Simulation summary

When monoclinic AlZn₁₁Mg [#12] is calculated with r2SCAN meta-GGA, the real dielectric function ε1(633 nm) is -35 and the dielectric loss factor ε″ at 633 nm wavelength is 33.

When orthorhombic Sn₃SrBa [#63] is calculated with r2SCAN meta-GGA, the real dielectric function ε1(633 nm) is 2.0 and the dielectric loss factor ε″ at 633 nm wavelength is 12.

When rhombohedral Ag₃IrY₄ [#166] is calculated with r2SCAN meta-GGA, the real dielectric function ε1(633 nm) is -3.2 and the dielectric loss factor ε″ at 633 nm wavelength is 8.3.

We ran r2SCAN meta-GGA on hexagonal Al₂Cu₄CaSr [#187] and found that its real dielectric function ε1(633 nm) is -8.5 and its dielectric loss factor ε″ at 633 nm wavelength is 8.7.